Computed values

V4Au2CN (P-3m1), (10-10) surface, 10.1 Å film / DFT-HSE06 / density of states within about 0.2 eV of the Fermi level 0.509 states/eV per atom
MoSi2-type Ti2Pd (I4/mmm), Mn substituting for Ti, 1 in 18 / DFT-HSE06 / density of states within about 0.4 eV of the Fermi level 0.520 states/eV per atom / spin polarisation near the Fermi level 0.24 % / largest spin moment on one atom 4.290 μB
EuGa4 (I4/mmm, no. 139), (1 0 0) facet, thickness t = 4.3 Å / DFT-HSE06 / density of states within about 0.2 eV of the Fermi level 0.374 states/eV per atom / spin polarisation near the Fermi level 19.46 % / largest spin moment on one atom 7.016 μB
Nb2Sn3S6Se4 (Cm), sheet, 2 layers / MS2 (remark: doubtful) / electron affinity 5.52 eV
CaPd2InGa (P4/nmm, no. 129), (1 0 0) facet, thickness t = 4.3 Å / HSEsol (remark: doubtful: it includes the strain energy of another functional's geometry) / surface energy 1.02 J/m²
HfZr2S4Se2 (P-3m1, no. 164), neutral point defect Se_S (next to 3 Zr), 36-atom host supercell, chemical potentials taken from the elemental phases / rVV10 / defect formation energy 0.63 eV
LuF3 (lutetium fluoride) (Pm-3m, no. 221), point defect Ba_Lu, 1 out of 8 / DD-RSH-CAM (remark: doubtful: the run may have ended in a false, metastable or unconverged electronic or spin state) / calculated widest gap near the Fermi level 10.12 eV / calculated gap between filled and empty levels 0.000 eV / net spin moment of the cell 1 μB / largest spin moment on one atom 0.266 μB
NbNi2 (I4/mmm, no. 139) / MS1 / density of states within about 0.2 eV of the Fermi level 0.491 states/eV per atom / mean Fermi velocity 3.887 10⁵ m/s
Y3Cu3Al2In (Amm2) / optB88-vdW / density of states within about 0.4 eV of the Fermi level 0.538 states/eV per atom
Mg6SSe5 (C2/m, no. 12) / DFT-r2SCAN (remark: doubtful) / mean electron mass 0.31 electron masses
Hf2S3Te (C2/m), sheet, 3 layers / r²SCAN+D3(BJ) / cleavage energy 0.34 J/m²
Zr4TiCrN6 (P3m1, no. 156), point defect B_N (site 3 of 6), 1 out of 24 / PBEsol+DMFT / largest lasting moment of a d shell in the paramagnet 1.959 μB / largest instantaneous moment of a d shell 2.469 μB
Ta2Mo5 (I4/mmm, no. 139) / DFT-r2SCAN / lattice constant a 3.189 Å / lattice constant c 22.41 Å / density 12.27 g/cm³ / mean distance to the nearest neighbour 2.746 Å / shortest distance between two atoms 2.720 Å
WAlO4 (C2/m, no. 12) / DFT-HSE06 / calculated widest gap near the Fermi level 2.364 eV / calculated gap between filled and empty levels 2.364 eV
ZnGa2SnN4 (Pmm2, no. 25), neutral point defect N_i, 32 atoms/cell / DFT-r2SCAN / largest shift of a host atom 0.715 Å
PtSiS (Pca2_1, no. 29) / DFT-r2SCAN / lowest optical phonon at the zone centre (negative if imaginary) 119.1 cm⁻¹